| crystal | space group | system | method | remark | result |
|---|---|---|---|---|---|
| AgP2 | P21/c | (001) surface, 7.1 Å film | PBEsol | - | ionization potential 5.14 eV |
| (10-10)-oriented hexagonal InY$_{2}$ surface | P6$_{3}$/mmc | film thickness 18.5 Å | PET-OMat-S (machine-learned potential) | - | surface formation energy 1.01 J m⁻² |
| Ti3AlC | R-3m | P substituting for C, 1 in 7 | r2SCAN+D3(BJ)-ATM | doubtful: it includes the strain energy of another functional's geometry | substitution energy E$_{sub}$ 1.75 eV |
| GaAlN2 | Pmn21 | (100) surface, 4.7 Å film | PBEsol | - | calculated E$_{gap}$ 1.65 eV |
| rhombohedral WSTe | R3m | 2D sheet, 4-layer | PBE+D3(BJ) | - | cleavage energy E$_{cl}$ 0.88 J m⁻² |
| (101)-oriented tetragonal Hf$_{2}$N$_{2}$O surface | I4/mmm | film thickness 7.4 Å | HSE06@PBE | - | conduction band minimum below the vacuum level 1.94 eV |
| hexagonal lanthanum oxide (La$_{2}$O$_{3}$) | P6/mmm | neutral $\mathrm{V_{La}}$, La-rich chemical potentials, 30 atoms per supercell, biaxial ε$_{∥}$ = +2% in (0001) | PET-OMat-S (machine-learned potential) | - | formation enthalpy 10.13 eV |
| trigonal hafnium ditelluride (HfTe$_{2}$) | P-3m1 | - | PBE | - | DOS within ~0.4 eV of E$_{F}$ 0.266 states/eV per atom |